| Formula | Case | Functional | Remark | E(heaped or upright) − E(flat-lying) [eV] |
|---|---|---|---|---|
| Nb_n cluster (n = 2) on silylated α-cristobalite SiO₂(101) (OSiMe3 coverage 2.4 nm⁻², OH coverage 2.4 nm⁻²) | no chemical reaction with the support | rev-vdW-DF2 | the same calculation in r2SCAN+rVV10 missed its lab check; may include a change of the surface itself; an atom lies within the surface; rests on an intact structure that is metastable against reacting with the surface; the flat form isn't level | 0.34 |